Computed values

GaTi4N3H2 (space group P63/mmc), spin-restricted by r²SCAN -> formation energy -1.19 eV per atom